* abstraction reaction TaF₅ + SiCl₃ → TaF₄ + SiCl₃F in the gas phase: ωB97M-V//ωB97X-D3(BJ) Eckart κ(T) for the highest transition state at T = 100 °C 1, Eckart κ(T) for the highest transition state at T = 200 °C 1, Eckart κ(T) for the highest transition state at T = 300 °C 1, Eckart κ(T) for the highest transition state at T = 400 °C 1